Computed values

crystal	method	E_form [eV atom⁻¹]	experiment
gallium antimonide-I	PET-MAD-S 1.6 (machine-learned potential)	-0.24	formation enthalpy -41.8 kJ/mol (298 K)